In2Al3As5 (R3m) was studied in rSCAN (remark: doubtful: it includes the strain energy of another functional's geometry), where its heat of formation equals -0.5 eV atom⁻¹.
Within PBEsol, WZrS4 (P-6m2) (remark: doubtful: it includes the strain energy of another functional's geometry) is found to have a heat of formation of -1.1 eV atom⁻¹.